{"compound": "α-AlF3(01-12) at its sixfold-coordinated site", "system": "ligand transfer F* + AlCl(CH3)2 → CH3* + AlFCl(CH3), which hands CH3 to a top Al atom (originally bonded to 6 F), 1.92 nm² supercell", "method": "r2SCAN+rVV10", "length of the new C-Al bond in the product [Å]": 1.95}
{"compound": "bixbyite In2O3", "system": "Os substitutional on In, lowest-energy configuration for each charge state", "method": "HSE06", "remark": "the supercell may bias an open shell's anisotropy; not checked against measurements", "change in formation energy at a hydrostatic volume change of -1.5% (charge +2, Fermi level at the valence band top) [meV]": -52, "change in formation energy at a hydrostatic volume change of +1.5% (charge +2, Fermi level at the valence band top) [meV]": 48, "change in formation energy at -2% biaxial strain in the (001) plane in the most favourable orientation (charge +2, Fermi level at the valence band top) [meV]": -2, "change in formation energy at +2% biaxial strain in the (001) plane in the most favourable orientation (charge +2, Fermi level at the valence band top) [meV]": 121, "change in formation energy at -1% strain under uniaxial stress along [110] in the most favourable orientation (charge +2, Fermi level at the valence band top) [meV]": -18, "change in formation energy at +1% strain under uniaxial stress along [110] in the most favourable orientation (charge +2, Fermi level at the valence band top) [meV]": -1}
{"compound": "N dangling bond (backed by three Ga) with added H near the interface of SiO2 on GaN(1-100)", "system": "0.9 Å from interface 2 on the GaN side", "method": "HISS", "remark": "one site in one model; a lower structure may be missing; not checked against measurements", "binding energy (positive if bound) relative to a free H atom (charge 0 before and after) [eV]": 4.99, "binding energy (positive if bound) relative to a free H atom (Fermi level at the VBM of GaN) [eV]": 4.99, "binding energy (positive if bound) relative to a free H atom (Fermi level at mid-gap of GaN) [eV]": 4.93, "binding energy (positive if bound) relative to a free H atom (Fermi level at the CBM of GaN) [eV]": 2.90}
{"compound": "one additional Zn atom in an amorphous SiO2 network carrying one OH group per six Si atoms", "system": "0 charge state, average over supercells", "method": "r²SCAN", "remark": "the glass is a bond-switching model", "Bader charge of Zn (at the transition state of migration) [e]": 0.60, "net spin moment (at the transition state of migration) [μB]": 0, "distance from Zn to its nearest atom (at the transition state of migration) [Å]": 1.83, "strain energy of the glass (at the transition state of migration) [eV]": 3.55}
{"compound": "Zr5Sn3Si", "space_group": "P63/mcm", "system": "relaxed using the r2SCAN functional", "method": "LAK", "mean Fermi velocity [×10⁵ m/s]": 3.97}
{"compound": "the gas-phase reaction GeMe3(SiCl3) → GeMe3 + SiCl3", "method": "a collision-limit estimate on ωB97M-V//PBE0-D3(BJ)", "remark": "not checked against measurements", "log10 of an upper bound on the high-pressure rate constant in s⁻¹ (200 °C)": -16.4, "log10 of an upper bound on the high-pressure rate constant in s⁻¹ (300 °C)": -10.1, "log10 of an upper bound on the high-pressure rate constant in s⁻¹ (400 °C)": -5.7}
{"compound": "bare tetragonal SrTiO3(001), SrO-ended", "system": "etch step Br2(g) → Br (on 1 O and 2 Sr) + Br (on 2 Sr) (Br2 breaking its Br-Br bond), 1.21 nm² cell", "method": "HSE06-D3(BJ)//r2SCAN+rVV10", "remark": "not checked against measurements", "activation barrier (from the start of the path) [eV]": -0.01, "transition-state energy (relative to the separated reactants) [eV]": -1.89, "reverse barrier [eV]": 0.17, "overall barrier (largest rise from any state to a later one) [eV]": 0.00}
{"compound": "4H-SiC", "system": "W at an interstitial site, 4H polytype, charge +1, spin 1/2, about C3v symmetry, nucleus: Si with 4 C at 1.83 to 1.88 Å, 3.99 Å from the atom with the most spin, mean of 3 alike", "method": "DD-PBE0 on HSE06 geometries", "remark": "the isotropic part lacks core polarization", "isotropic ²⁹Si hyperfine coupling a [MHz]": 3.09, "axial ²⁹Si hyperfine coupling b (A∥ = a + 2b) [MHz]": -0.45}
{"compound": "atomic Co adsorbed on Co/Si-terminated CoSi(100) precovered with 9.4 SiCl per nm²", "system": "1.17 nm² cell", "method": "rev-vdW-DF2", "net Bader charge on the adsorbate [e]": -0.44, "work function change on adsorption [eV]": -0.09, "highest harmonic wavenumber of the adsorbate [cm-1]": 277}
{"compound": "gaseous ZnMeEt", "system": "name: ethyl(methyl)zinc", "method": "r2SCAN-D4//ωB97X-D3(BJ)", "remark": "not checked against measurements", "adiabatic ionization energy [eV]": 8.20}
{"compound": "rearranged NH2/NH-terminated amorphous Si3N4 after replacement of 0.9 NH2/nm² with F", "system": "reaction NH2(surface) + HF(g) → F(surface) + NH3(g), 1.16 nm² supercell", "method": "HSE06//r2SCAN+rVV10", "remark": "not checked against measurements; its edge-sharing tetrahedra may be unusually reactive; one patch of a glass that a learned potential made", "mean reaction energy (from zero up to this coverage) [eV]": -1.13}
{"compound": "TaAs", "space_group": "I41md", "system": "free-standing 1.8 nm thick (112) film, 16 atomic layers, unlike faces with the top one Ta-terminated, 300 K, current along [11-1]", "method": "r²SCAN", "remark": "not checked against measurements; magnetic here, unlike the bulk, perhaps spuriously; functionals differ widely on its moments; very sensitive to the Fermi level", "ballistic conductance per width (Fermi level shifted by -0.2 eV) [G₀/nm]": 2.44, "ballistic conductance per width (Fermi level shifted by -0.1 eV) [G₀/nm]": 1.30, "ballistic conductance per width (Fermi level shifted by +0.1 eV) [G₀/nm]": 2.76, "ballistic conductance per width (Fermi level shifted by +0.2 eV) [G₀/nm]": 3.56}
{"compound": "GaAs (F-43m) with Cd on 3.12% of the Ga sites (6.9×10²⁰ cm⁻³)", "system": "periodic array of neutral dopants, at the undoped r2SCAN lattice, no spin-orbit coupling", "method": "TASK on r2SCAN geometries", "remark": "the same calculation in HSE06 missed its lab check", "rise of the absorption edge (undoped host with as many holes in rigid bands) [eV]": 0.421, "optical effective mass (undoped host with as many holes in rigid bands) [m_e]": 0.400, "unscreened plasma energy (undoped host with as many holes in rigid bands) [eV]": 1.54}
{"compound": "platinum (111) surface, bare before adsorption, with 30.0 × 10¹⁴ O atoms/cm² adsorbed", "system": "0.80 nm² supercell", "method": "rev-vdW-DF2//r2SCAN+rVV10", "remark": "a rebuilt layer, which a real surface needn't reach; r2SCAN+rVV10 missed its lab check on level shifts; r2SCAN+rVV10's magnetism here may be an artefact", "work function [eV]": 5.97, "change in work function from the unmodified surface [eV]": 0.05}
{"compound": "TiN(111) surface with a full O monolayer at bulk-continuation N sites, one in three O present as O-H", "system": "tetrakis(dimethylamido)molybdenum adsorbed, 0.93 nm² slab cell, gas phase at 10 Pa", "method": "transition-state theory on rev-vdW-DF2//r2SCAN+rVV10", "remark": "not checked against measurements; a lower, reacted state exists", "log10 of the equilibrium fractional coverage by the intact molecule, ignoring reactions (250 °C)": -4.9}
{"compound": "the reaction Ru(Me-amd)2(CO)2* → Ru(Me-amd)(CO)2* + Me-amd* on Al-terminated RuAl(100)", "system": "Me-amd: N,N'-dimethylacetamidinate", "method": "harmonic transition-state theory on optB88-vdW//rev-vdW-DF2", "remark": "the same calculation in rev-vdW-DF2 missed its lab check on barriers; the saddle is mainly another motion than the bond's breaking", "log10 of the forward rate constant in s⁻¹ (200 °C)": 2.1, "log10 of the forward rate constant in s⁻¹ (300 °C)": 4.0, "log10 of the forward rate constant in s⁻¹ (400 °C)": 5.3, "log10 of the backward rate constant in s⁻¹ (300 °C, per site at unit coverages)": -25.1, "log10 of the reaction probability per collision from the gas (300 °C)": 0.0}
{"compound": "cubic diamond (C)", "system": "substitutional Ir impurity", "method": "r2SCAN with HSE06 band edges", "remark": "such peaks were too low in GaN", "emission peak if radiative (hole capture at charge 0) [eV]": 3.02}
{"compound": "CHNH2* → NH2* + CH* on Si-terminated PtSi(011) (b < a < c)", "method": "harmonic transition-state theory on optB88-vdW//rev-vdW-DF2", "remark": "the same calculation in rev-vdW-DF2 missed its lab check on barriers", "log10 of the forward rate constant in s⁻¹ (200 °C)": 0.1, "log10 of the forward rate constant in s⁻¹ (300 °C)": 2.2, "log10 of the forward rate constant in s⁻¹ (400 °C)": 3.7}
{"compound": "a-SiO2 with a surface OH coverage of 4.1 per nm²", "system": "reaction O-[C4H12NSi]* + WF6 → O-WF5* + [C4H12NSi]F at a full inhibitor layer of bis(dimethylamino)dimethylsilane (bound by SiMe2(NMe2)2 + H* → SiC4H12N* + C2H7N; 2.1 per nm²), less one molecule per cell,, surface cell area 1.45 nm²", "method": "r2SCAN+rVV10", "remark": "one patch of a glass that a learned potential made; the reference layer relaxed to a lower form; the slab has a lower form", "Bader charge of the reacting O atom at the transition state [e]": -1.49, "Bader charge of the reacting Si atom at the transition state [e]": 3.06, "Bader charge of the reacting W atom at the transition state [e]": 3.44, "Bader charge of the reacting F atom at the transition state [e]": -0.77}
{"compound": "clean Ru(0001) surface", "system": "reaction RuO4 → RuO3* + O* at a full inhibitor layer of methanethiol (bound by MeSH → CH3S* + ½ H2; 6.3 per nm²), less one molecule per cell,, 1.57 nm² slab cell, gas phase at 10 Pa", "method": "transition-state theory on rev-vdW-DF2//r2SCAN+rVV10", "remark": "not checked against measurements; from a constrained structure, not a true saddle; its electronic state is in doubt; the inhibitors move aside, over an unknown barrier; with estimated vibrations", "log10 of the reverse rate constant in s⁻¹ (250 °C)": 2.7}
{"compound": "complex of one oxygen vacancy and 2 fluorine atoms near the a-HfO2/a-In2O3 interface", "system": "0.6 Å into the a-In2O3 from interface 1", "method": "HSE06", "remark": "one site in one model", "net spin moment (charge state 0) [μB]": 0.00}
{"compound": "transition state for the gas-phase protolysis reaction Zn(C2H5)2 + HCOOH → Zn(C2H5)(HCOO) + C2H6", "system": "singlet pathway", "method": "ωB97X-D3(BJ)", "Zn-C distance (breaking bond) [Å]": 2.12, "Zn-C Mayer bond order (breaking bond)": 0.63, "H-O distance (breaking bond) [Å]": 1.19, "H-O Mayer bond order (breaking bond)": 0.53, "Zn-O distance (forming bond) [Å]": 2.06, "Zn-O Mayer bond order (forming bond)": 0.42}
{"compound": "complex of one oxygen vacancy and 2 hydrogen atoms near the a-Al2O3/a-InGaZnO4 interface", "system": "0.7 Å into the a-InGaZnO4 from interface 2", "method": "TASK", "remark": "one site in one model; a metastable level in HSE06; the glass itself may hold the carrier; the same calculation in HSE06 missed its lab check", "transition level above valence band of amorphous InGaZnO4 (+1/0) [eV]": 0.48}
{"compound": "Mo", "space_group": "Im-3m", "system": "B interstitial migration, path: the lowest for long-range travel", "method": "r²SCAN", "remark": "the same calculation in PBEsol missed its lab check", "migration volume (positive if pressure raises the barrier) [Å³]": 0.6, "slope of the migration barrier with tensile biaxial strain in the (110) plane (minimum over orientations) [meV/%]": -66, "slope of the migration barrier with tensile biaxial strain in the (110) plane (maximum over orientations) [meV/%]": 98, "slope of the migration barrier with tensile strain under uniaxial stress along [100] (minimum over orientations) [meV/%]": -78, "slope of the migration barrier with tensile strain under uniaxial stress along [100] (maximum over orientations) [meV/%]": 140}
{"compound": "gaseous LaCp2I", "method": "PBE0-D3(BJ)", "dipole moment [D]": 4.28, "HOMO energy [eV]": -6.57, "theoretical HOMO-LUMO gap [eV]": 4.74, "zero-point energy [kJ/mol]": 439.6, "standard entropy at 298 K [J/(mol K)]": 490, "harmonic wavenumber of the strongest infrared band [cm-1]": 795}
{"compound": "Si-Si bond oxidation by peracetic acid in water (Si cluster model SiH2(OH)-SiH2F)", "system": "with 3 extra water molecules treated explicitly, 1 mol L⁻¹ etchant, oxidation via a multistep mechanism", "method": "ωB97M-V/SMD//B3LYP-D4", "remark": "this method missed its lab check", "gas-phase electronic part of the Gibbs energy barrier at 25 °C [kJ/mol]": 27.2, "continuum solvation part of the Gibbs energy barrier at 25 °C [kJ/mol]": -28.6, "zero-point part of the Gibbs energy barrier at 25 °C [kJ/mol]": 8.6, "thermal enthalpy part of the Gibbs energy barrier at 25 °C [kJ/mol]": -3.8, "entropic (-TΔS) part of the Gibbs energy barrier at 25 °C [kJ/mol]": 60.8}
{"compound": "In-Zn-O in the amorphous phase (In:Zn at. ratio 1:3)", "system": "O atom (neighbours Zn at 1.96 Å (which has 4 O), Zn at 1.98 Å (4 O), Zn at 2.00 Å (4 O), Zn at 2.00 Å (4 O)), undefected host, quenched structure no. 4, broadening width 1 eV, energies corrected to reproduce the experimental peak in ZnO", "method": "LAK with a full core hole on r2SCAN geometries", "remark": "not checked against measurements; a learned potential made the glass", "peak cross-section of the O K-edge absorption (1st of 4 peaks) [Mb]": 1.06, "peak cross-section of the O K-edge absorption (2nd of 4 peaks) [Mb]": 0.46, "peak cross-section of the O K-edge absorption (3rd of 4 peaks) [Mb]": 0.40, "peak cross-section of the O K-edge absorption (4th of 4 peaks) [Mb]": 0.36}
{"compound": "Sc–Co pair (neutral atoms, isolated)", "system": "lowest-lying state found, central collision (b = 0), energy in the centre-of-mass frame", "method": "scalar-relativistic PBE0", "remark": "not checked against measurements", "distance of closest approach (at 1 eV) [Å]": 1.463, "distance of closest approach (at 3 eV) [Å]": 1.392, "distance of closest approach (at 10 eV) [Å]": 1.262, "distance of closest approach (at 30 eV) [Å]": 1.100, "distance of closest approach (at 100 eV) [Å]": 0.884, "distance of closest approach (at 300 eV) [Å]": 0.691}
{"compound": "Sr-doped polar orthorhombic ZrO2 (Pca2₁) with Sr on 3.12% of cation sites and charge-compensating vacancies on 1.56% of O sites", "system": "εxx = εyy = +3% referred to the polar phase's (111) plane, this phase's own lowest-energy orientation, one SQS realization, Zr31SrO63", "method": "HSE06 on r2SCAN+rVV10 geometries", "remark": "not checked against measurements", "highest filled level relative to the polar Pca21 film's (aligned at the anions) [eV]": 0.00, "lowest empty level relative to the polar Pca21 film's (aligned at the anions) [eV]": 0.00}
{"compound": "gas-phase reaction P(NHMe)3 → PH(NHMe)2 + HN=CH2", "method": "ωB97M-V//PBE0-D3(BJ)", "remark": "not checked against measurements", "reaction enthalpy at 298 K [kJ/mol]": 129.6, "Gibbs energy of reaction at 298 K and 1 bar [kJ/mol]": 82, "Gibbs energy of reaction at 500 K and 1 bar [kJ/mol]": 48, "Gibbs energy of reaction at 700 K and 1 bar [kJ/mol]": 15}
{"compound": "amorphous In-Ga-Zn oxide (In:Ga:Zn = 5:1:6)", "system": "O atom (neighbours Zn at 2.03 Å (which has 4 O), In at 2.14 Å (3 O), In at 2.17 Å (5 O), In at 2.21 Å (6 O); 3.26 Å from the defect) at an O vacancy holding one H (charge 0; as H on metal; the missing O was bonded to 2 In and 2 Zn; nearest metals In at 2.0 Å, Zn at 2.0 Å, In at 2.2 Å, Zn at 2.7 Å and Ga at 3.6 Å)", "method": "r²SCAN", "remark": "a learned potential made the glass; this form is never the stable one in HSE06", "net s spin on the atom (in its PAW sphere) [electrons]": 0.005, "net p spin on the atom (in its PAW sphere) [electrons]": 0.044}
{"compound": "c-Si", "system": "Si vacancy complexed with a substitutional Sn impurity, spin magnetic moments of 2 and 1 μB in charge states 0 and -1, respectively", "method": "HISS", "remark": "it has rearranged away from the named sites; the spin is unsure; such values missed their lab check", "emission width at 0 K (electron capture at charge 0) [eV]": 0.08, "emission width at 0 K (hole capture at charge -1) [eV]": 0.04}